DFT (r2SCAN) predicts that a Ga atom (bonded to 4 O; 3.52 Å from the defect) at interstitial H (charge -1; as a hydroxyl; nearest metals Ga at 2.6 Å, Ga at 2.6 Å, Ga at 2.8 Å, Ga at 2.9 Å and Ga at 3.1 Å) in amorphous Ga2O3 (remark: such values missed their lab check; a learned potential made the glass; metals trap two of the electrons, and in HSE06 such forms are almost never as stable as charge +1; includes a lasting rearrangement of the glass) has a quadrupole coupling C_Q of ⁷¹Ga of -8.5 MHz and a field-gradient asymmetry η of 0.73. LAK on r²SCAN geometries predicts that an O atom (bonded to 4 In at 2.17 to 2.48 Å) in amorphous InZnO_x (In/Zn = 5/1) (undefected host, quenched structure no. 1) (remark: such values missed their lab check; a learned potential made the glass) has a quadrupole coupling C_Q of ¹⁷O of -1.77 MHz. r²SCAN ΔSCF gives an O atom (of a hydroxyl; neighbours Zn at 2.02 Å (which has 4 O), Zn at 2.11 Å (5 O), Zn at 2.12 Å (4 O); H at 0.968 Å; 0.97 Å from the defect) at interstitial H (charge +1; as a hydroxyl; nearest metals Zn at 2.3 Å, Zn at 2.4 Å, Zn at 2.5 Å, Zn at 2.7 Å and Zn at 2.7 Å) in amorphous Ga-Zn oxide (Ga:Zn = 1:5) (remark: a learned potential made the glass; includes a lasting rearrangement of the glass; without the cell's charged background, about 0.2 eV higher per unit of positive charge) a core-level O 1s binding-energy shift (relative to its element's mean in the defect-free film) of 1.29 eV. rev-vdW-DF2//r²SCAN+rVV10 gives tetrakis(dimethylamido)hafnium adsorbed on a full inhibitor layer of CF3COOH (bound by CF3COOH → C2O2F3* + ½ H2; 6.3 per nm²) on bare Ru(0001) (1.57 nm² cell) (remark: not checked against measurements; the adsorbed precursor is ionized, so this holds only at about one per cell) a molecular adsorption energy (negative if bound) of -0.80 eV. transition-state theory on HSE06-D3(BJ)//r²SCAN+rVV10 predicts that MoCl5 adsorbed on a full inhibitor layer of ethanol (bound by EtOH + OH* → C2H5O* + H2O; 5.9 per nm²), less one molecule per cell, on a-HfO$_{2}$ (6.7 OH/nm²) (simulation cell cross-section 1.19 nm²) (remark: not checked against measurements; its electronic state is in doubt; one patch of a glass that a learned potential made; the adsorbed precursor has a lower state, perhaps behind a barrier; with estimated vibrations) has a Arrhenius activation energy of molecular desorption (400 °C) of 0.63 eV, a log10 of the rate constant of molecular desorption in s⁻¹ (250 °C) of 10.5, a log10 of the rate constant of molecular desorption in s⁻¹ (400 °C) of 11.8 and a log10 of the rate constant of molecular desorption in s⁻¹ (550 °C) of 12.7. r²SCAN + Landauer transport predicts that S at the Σ9 (221)[1-10] symmetric tilt grain boundary in fcc Cu (substituting for Cu, 2.61 solute atoms per nm²) (remark: this method missed its lab check on pure metals' clean boundaries) has a specific resistance added to the clean boundary's of 0.264 fΩ m², a specific resistance of 0.512 fΩ m², a mean electron reflection probability of 36.8 % and a Landauer conductance per area of 0.7193 ×10¹⁵ S/m². DFT (r2SCAN) gives interstitial B ($\mathrm{B_{i}}$) in WC-type NTa (in the lowest-lying minimum on its diffusion path) (remark: a rival form or path lies close; not checked against measurements) a relaxation volume of 10.7 Å³. r²SCAN + defect scattering theory predicts that a substitutional Cl impurity at the Si site ($\mathrm{Cl_{Si}}$) in NbSi$_{2}$ (space group #180) (remark: not checked against measurements) has a residual resistivity in the dilute limit (averaged over directions) of 37.2 μΩ cm per at.%, a residual resistivity in the dilute limit (along a) of 40.0 μΩ cm per at.% and a residual resistivity in the dilute limit (along c) of 31.6 μΩ cm per at.%. harmonic transition-state theory on RPBE//rev-vdW-DF2 predicts that breakdown of CH$_{3}$NH already adsorbed on Ni/Si-terminated NiSi(111) into CH$_{3}$* and NH* has a log10 of the forward rate constant in s⁻¹ (200 °C) of -9.0, a log10 of the forward rate constant in s⁻¹ (300 °C) of -5.2, a log10 of the forward rate constant in s⁻¹ (400 °C) of -2.5 and a log10 of the backward rate constant in s⁻¹ (300 °C, per site at unit coverages) of -12.0. HSE06-D3(BJ)//r²SCAN+rVV10 with a CCSD(T) cluster correction gives the etch step (*O)2SiF2 + CF2(g) → (*O)SiF2-CF2-*O (CF2 inserting into the Si-O back bond; once the site has reacted with 1 HF) on a-SiO$_{2}$ (4.1 OH/nm²) (initial bonds (Å) of one Si at the site: F 1.57, F 1.58, O 1.59, O 1.61, bond broken: 1.61 Å, cell area: 1.45 nm²) (remark: not checked against measurements; one patch of a glass that a learned potential made; one site of one small amorphous model; the surface is metastable, as it has a lower form) an adsorption energy before reaction (negative if bound) of -0.34 eV and a reaction energy (from the separated reactants to the product) of -0.63 eV. HSE06 (relaxed in HSE06) gives an extra H2O (molecular or dissociated to form two hydroxyls) in amorphous InGaZnO$_{4}$ (mean over sites next to voids) (remark: a learned potential made the glass; not checked against measurements, and a related check on crystals missed) an energy as two hydroxyls less that as the whole molecule of -0.33 eV. rev-vdW-DF2 on r²SCAN+rVV10 geometries gives one Li atom on suspended single-layer 1H-WS$_{2}$ containing one W vacancy (remark: not checked against measurements; leaving the opening costs more) a barrier to pass through the sheet from its deepest site of 0.73 eV. RPBE ΔSCF on r²SCAN+rVV10 geometries gives a C atom (in CO; bonded to O, and to Ir of the surface; one of 2 alike) of reacted W(CO)6 (split into C4O4W (on Ir and O) and 2 × CO (on Ir)) on Ir(111), with a quarter layer of O in fcc hollows (2×2) (coverage 0.98 per nm²) (remark: its lab check passed, but had no case like this; other products may be lower) a core-level C 1s binding energy (from the Fermi level, calibrated to one measured line) of 285.92 eV. B2GP-PLYP-D3(BJ)//ωB97X-D3(BJ) predicts that the gas-phase dissociation Co(CO)(NO)(OH2) → Co(CO)(OH2) + NO (remark: not checked against measurements; spin-contaminated; an electronic state is unsure) has a bond dissociation energy at 0 K of 1.72 eV. DFT (LDA) gives polar orthorhombic (Pca21) HfO2 with Ce on 6.25% of the cation sites ((001) film at -1% biaxial strain, one quasi-random Hf30Ce2O64 cell, uniform polarization reversal with oxygen crossing the cation planes, through Pbcm) (remark: not checked against measurements) a switching barrier of 153.4 meV per formula unit, an energy of the reversed state relative to the start, with the dopants left in place of -0.2 meV per formula unit and a spontaneous polarization (half the charge switched along c) of 69.2 μC/cm². ωB97X-D3(BJ) gives gaseous WOCl2 (name: dichlorooxotungsten) (remark: a ground state's spin is unsure) a zero-point energy of 0.143 eV. optB88-vdW//rev-vdW-DF2 predicts that RhO(CH$_{2}$CHCH$_{2}$)* → Rh(CH$_{2}$CHCH$_{2}$)* + O* on Rh(211) (remark: this method puts whole depositions too far uphill) has a reaction energy (each species adsorbed separately) of -0.19 eV. DD-r²SCAN gives a substitutional Co impurity at the Al site ($\mathrm{Co_{Al}}$) in alpha-Al$_{2}$O$_{3}$ (space group #167) (most stable configuration of each charge state) (remark: not checked against measurements) a relaxation volume (charge 0) of 0.6 Å³, a slope of the formation energy with tensile biaxial strain in the (001) plane (charge 0) of -17 meV/% and a slope of the formation energy with tensile strain under uniaxial stress along [100] (charge 0) of -6 meV/%. CCSD(T)//PBE0-D3(BJ) gives the gas-phase reaction CH3I → CH3 + I a bond dissociation enthalpy at 298 K of 231.2 kJ/mol. rev-vdW-DF2 predicts that the elementary step CH₃CHC(O)CCHC* + O* → CH₂CHC(O)CCHC* + OH* on Mo(110) has a C-H distance in the transition state (breaking bond) of 1.55 Å, a H-O distance in the transition state (forming bond) of 1.15 Å, a magnitude of the transition state's imaginary frequency (rigid slab) of 1081 cm-1, a net Bader charge on the adsorbate in the transition state of -2.89 e and a zero-point correction to the forward barrier of -0.15 eV. r²SCAN-D4//ωB97X-D3(BJ) gives the gas-phase reaction e + SbHCl → SbH + Cl⁺ + 2e (remark: not checked against measurements) a thermochemical threshold energy at 0 K of 16.20 eV. DFT (PBEsol) gives interstitial Ag ($\mathrm{Ag_{i}}$) in ordered Hf$_{0.5}$Zr$_{0.5}$O$_{2}$ (space group #7) (atomically ordered alloy, minimum-energy site along the migration pathway) (remark: a rival form or path lies close; not checked against measurements) a relaxation volume (charge +2, Fermi level at the valence band top) of 16.6 Å³ and a relaxation volume (charge +2, Fermi level at the conduction band bottom) of 21.1 Å³. transition-state theory on r²SCAN+rVV10 gives MoCl5 adsorbed on a full inhibitor layer of butanethiol (bound by BuSH → C4H9S* + ½ H2; 5.6 per nm²), less one molecule per cell, on clean (100)-oriented TiN surface (simulation cell cross-section 1.78 nm²) (remark: not checked against measurements; the adsorbed precursor is ionized, so this holds only at about one per cell; the reference layer relaxed to a lower form; with estimated vibrations) a Arrhenius activation energy of molecular desorption (400 °C) of 1.02 eV, a log10 of the prefactor of molecular desorption in s⁻¹ (400 °C) of 16.8, a log10 of the rate constant of molecular desorption in s⁻¹ (250 °C) of 7.0, a log10 of the rate constant of molecular desorption in s⁻¹ (400 °C) of 9.2 and a log10 of the rate constant of molecular desorption in s⁻¹ (550 °C) of 10.6. RPBE//rev-vdW-DF2 gives the surface reaction CH$_{3}$C_ads → CH$_{3}$_ads + C$_{ads}$ at the Si-terminated (111) surface of NiSi$_{2}$ (remark: a stray imaginary mode, so a lower structure may lie near) an activation barrier from the adsorbed reactant of 2.18 eV. RPBE//r²SCAN+rVV10 predicts that the reaction H* + H* → H2(g) (recombinative desorption) at facing atoms of two dimer rows (Si-H and Si-H) on clean Si(001)-(2×1) apart from the reaction site (periodic surface cell, 2.36 nm²) (remark: not checked against measurements; a bare dimer is flat rather than buckled in some state; a state with two lone dangling bonds may have a lower, spin-polarized form; its electronic state is in doubt) has a reaction energy (to the adsorbed products, before desorption) of 1.91 eV. r²SCAN+rVV10 gives a surface Zr atom (bonded to 6 O, and to N of the adsorbate; 0.8 Å below the adsorbate-free surface's top heavy atom; one of 2 alike) beside intact adsorbed Hf(NEtMe)4 on bare monoclinic ZrO2(-111) (coverage 0.75 per nm²) a shortest bond length Zr-O of 2.07 Å, a longest bond length Zr-O of 2.36 Å and a bond length Zr-N (to the adsorbate) of 2.32 Å. DD-RSH-CAM predicts that Ir on Si's site in α-Si3N4 (space group P31c) (on the 6c site with 4 N neighbours at a mean 1.74 Å) (remark: a charge may not be stable; the carriers may be the host's own) has a highest stable charge of 2 e. r²SCAN + transition-state theory with r²SCAN vibrations predicts that substitutional Ca on the Si sublattice paired with a single Si vacancy in CaSi$_{2}$ (space group #166) (remark: this method missed its lab check on diffusion in compounds; a lower path may exist) has a log10 of the defect's own diffusion coefficient in cm²/s at 300 °C (in the basal plane) of -24.6. PBEsol ΔSCF on r²SCAN geometries gives a vacancy of N in Si2N2O (space group Cmc21) (charge -1, atom: N with 3 Si at 1.70 to 1.93 Å, 2.8 Å from the defect) (remark: such values missed their lab check) a core-level N 1s binding-energy shift (relative to the perfect crystal) of -1.49 eV. ωB97M-V/C-PCM//B3LYP-D4 predicts that Mo–O bond cleavage in MoO$_{2}$(OH)-OMoO$_{2}$OH (a cluster model of MoO$_{3}$) by HF in aqueous solution (plus 3 explicit H2O, etchant conc. 1 M, route beginning with attachment of the incoming group to the metal) (remark: this method missed its lab check; includes the metal's uptake of water; the metal may hold too few waters; forms with a further bridge, which can be much lower, were left out) has a Gibbs energy of the reactant complex relative to the separated reactants (25 °C) of 36.6 kJ/mol, a Gibbs energy of the first transition state relative to the separated reactants (Mo-F forms and H transfer, 25 °C) of 35.4 kJ/mol, a Gibbs energy of the intermediate relative to the separated reactants (with the bond whole and a new group other than water on the metal, 25 °C) of -43.5 kJ/mol, a Gibbs energy of the second transition state relative to the separated reactants (Mo-O breaks, 25 °C) of 38.0 kJ/mol and a Gibbs energy of the product complex relative to the separated reactants (25 °C) of 20.6 kJ/mol. DFT (PBEsol) gives La+Ta co-substituted Hf$_{0.5}$Zr$_{0.5}$O$_{2}$ with the tetragonal P42/nmc structure (cation-site fractions: 3.12% La, 3.12% Ta) (fully relaxed Hf$_{15}$Zr$_{15}$LaTaO$_{64}$ supercell, one special quasi-random structure) (remark: the same calculation in r2SCAN+rVV10 missed its lab check) an energy relative to the polar Pca21 phase of 43.7 meV per formula unit. harmonic transition-state theory on optB88-vdW//rev-vdW-DF2 predicts that SiH$_{2}$F$_{2}$* ⟶ SiHF$_{2}$* + H* at the Si-terminated (011) facet of PtSi (lattice constants b < a < c) (remark: the same calculation in rev-vdW-DF2 missed its lab check on barriers) has a log10 of the forward rate constant in s⁻¹ (200 °C) of 7.6, a log10 of the forward rate constant in s⁻¹ (300 °C) of 8.3, a log10 of the forward rate constant in s⁻¹ (400 °C) of 8.8, a log10 of the backward rate constant in s⁻¹ (300 °C, per site at unit coverages) of -1.0 and a log10 of the reaction probability per collision from the gas (300 °C) of -4.3.